Simulation summary

Task: estimate the rev-vdW-DF2 result for the reaction C2H4* → CH2CH* + H* on Si-terminated ZrSi2(021) (axes c < a < b) (remark: the barrier may be too low, as DFT didn't follow the whole path).
Answer: C-H bond length in the transition state (breaking bond) 1.73 Å, magnitude of the imaginary vibrational wavenumber at the saddle point, slab kept rigid 850 cm⁻¹, transition-state net Bader charge of the adsorbate -1.75 e and ZPE correction to the forward barrier -0.16 eV

Q: What does r²SCAN give for an O atom (bonded to 3 In and 1 Ga; 3.10 Å from the defect) at interstitial H (charge -1; as H on metal; nearest metals Ga at 1.8 Å, In at 2.0 Å, Ga at 2.9 Å, In at 2.9 Å and In at 3.0 Å) in amorphous InGaZnO4 (remark: not checked against measurements; a learned potential made the glass; usually not the lowest form at this charge; without the cell's charged background, about 0.2 eV higher per unit of positive charge; with the core hole its sign may differ)?
A: The initial-state contribution to the O 1s binding energy shift from the average over O atoms in the defect-free film is 0.10 eV and the O 1s binding energy shift without final-state effects, relative to the same atom in the absence of the defect is -0.13 eV.

Task: estimate the PBE0-D3(BJ) on r²SCAN+rVV10 geometries result for the reaction Si-O + NH3 → Si-NH2 + H-O of one molecule with one Si-O bond in MgSiO$_{3}$ in non-crystalline form (scission of a representative 1.63 Å bond, with 4 O around the attacked silicon and 2 Si subtending 125° at the leaving oxygen) (remark: a learned potential made the glass).
Answer: calculated band gap at Γ of the host cell before the molecule is added 6.18 eV, calculated reactant-state energy gap of the cell at the Gamma point (molecule alongside) 6.21 eV, calculated zone-centre energy gap of the cell at the reaction's saddle point 6.25 eV and calculated E$_{g}$(Γ) of the product cell 6.18 eV

Q: What does r²SCAN give for wurtzite AlN with Ca on 16.7% of the cation sites and Si on 16.7% of the cation sites (stress-free, one quasi-random Al32Ca8Si8N48 cell) (remark: the same calculation in r2SCAN+rVV10 missed its lab check)?
A: The high-frequency dielectric constant perpendicular to the c axis is 4.47 and the ε∞ (E ∥ c) is 4.59.

Task: estimate the LDA result for Pca21-phase Hf$_{0.5}$Zr$_{0.5}$O$_{2}$ with yttrium on 6.25% of its cation sites, 1.56% of its O sites vacant to compensate and a further 1.56% vacant without compensation (zero stress, single Hf$_{15}$Zr$_{15}$Y$_{2}$O$_{62}$ SQS, homogeneous polarization switching via the tetragonal phase) (remark: the same calculation in r2SCAN+rVV10 missed its lab check; real films switch at far lower fields).
Answer: homogeneous-switching coercive field from the path's steepest slope, forward 9.0 MV/cm and intrinsic coercive field from the maximum slope of the switching path, backward 7.4 MV/cm

Q: What does r²SCAN+rVV10 give for C$_{2}$H$_{4}$ on β-Si$_{3}$N$_{4}$(0001) with surface coverages of 6.0 NH$_{2}$/nm² and 6.0 NH/nm² (molecular adsorption, coverage 0.67 nm⁻²) (remark: not checked against measurements)?
A: The E$_{slab}$+ads − E$_{slab}$ − E$_{ads}$,free is -0.23 eV.

Task: estimate the ωB97M-V//ωB97X-D3(BJ) result for gaseous Se(NHMe)2 (name: bis(methylamido)selenium).
Answer: energy of the optimised cation relative to the vertically ionised molecule -0.88 eV

Q: What does r²SCAN+rVV10 give for the etch step (*O)4Si + HF(g) + HF(g) → (*O)3SiF + *OH + HF(g) (HF breaking the Si-O back bond, with a second HF as the proton's relay) on bare α-quartz SiO2(0001), closed by siloxane bridges (simulation cell of 1.44 nm²)?
A: The product Si-F bond length (new bond) is 1.57 Å and the product O-H bond length (new bond) is 0.97 Å.